First-principles data

InGa2AlO6 (space group R3) | r2SCAN+rVV10 | formation energy from the elements -2.35 eV/atom
ordered FeSn$_{0.5}$Ge$_{0.5}$ (space group P4/nmm) | DFT (r2SCAN) | formation energy from the elements 0.07 eV/atom
IrWSe$_5$ (iridium tungsten selenide) (space group P-1) | r2SCAN+rVV10 | formation energy from the elements -0.39 eV/atom
Mn-Zn-Ga compound Mn$_4$Zn$_3$Ga (space group Im-3m) | DFT (r2SCAN) | formation energy from the elements -0.13 eV/atom
Cr2Ga3Si (space group Aem2) | DFT (r2SCAN) | formation energy from the elements -0.07 eV/atom
Cu$_3$TaO$_4$ (copper tantalum oxide) (space group C2/c) | DFT (r2SCAN) | formation energy from the elements -1.60 eV/atom
LiTaCo$_2$B$_8$ (lithium tantalum cobalt boride) (space group Amm2) | DFT (r2SCAN) | formation energy from the elements -0.30 eV/atom
Cu$_3$Co$_3$O$_8$ (copper cobalt oxide) (space group C2/m) | r2SCAN+U | formation energy from the elements -0.97 eV/atom
Cd$_7$GeTe$_8$ (space group P3m1) | HSE06+D3 | formation energy from the elements -0.35 eV/atom
Sc-Mg-Ni compound ScMgNi$_5$ (space group P3m1) | DFT (r2SCAN) | formation energy from the elements -0.31 eV/atom
LaY2RhAl3Si2 (space group Amm2) | DFT (r2SCAN) | formation energy from the elements -0.85 eV/atom
Rb$_2$AgO(NO$_3$) (space group Pca2$_1$) | DFT (r2SCAN) | formation energy from the elements -0.93 eV/atom
Li$_7$O$_2$ (lithium oxide) (space group P-3m1) | DFT (r2SCAN) | formation energy from the elements -1.20 eV/atom
CoSbO2(PO4) (space group P21/c) | r2SCAN+U+rVV10 | formation energy from the elements -1.85 eV/atom
PtInSi (platinum indium silicide) (space group P4/nmm) | DFT (r2SCAN) | formation energy from the elements -0.53 eV/atom
Bi2IrVTe6 (space group P3) | r2SCAN+rVV10 | formation energy from the elements -0.29 eV/atom